First-principles data

| Compound | System | Method | Remark | E_vac − E_VBM [eV] |
|---|---|---|---|---|
| BiSBr | sheet, -0.75% biaxial strain in its plane | PBE | doubtful: the k-points may have missed a band edge, or a crossing of bands | 6.66 |
| BiGe2SbS5 | sheet, on the lattice of InGe2SbS5 | r2SCAN | doubtful | 5.47 |
| HAlO2 | sheet, +1.2% uniaxial strain in its plane, at right angles to a shortest lattice vector | revPBE | - | 5.85 |
| PtSSe | two-dimensional crystal, +3% biaxial strain in its plane | LDA | - | 6.06 |
| CrAsS4 | two-dimensional crystal | HSEsol | not the ground state | 6.83 |
| GaIn3Se4 | two-dimensional crystal | MS2 | doubtful | 6.16 |
| Mo3WO12 | two-dimensional crystal, +2% uniaxial strain in its plane, at right angles to a shortest lattice vector | HSEsol | doubtful | 9.07 |
| Sn4ZrHfS12 | two-dimensional crystal, +4% uniaxial strain along a shortest lattice vector, other dimensions held | LAK | - | 7.32 |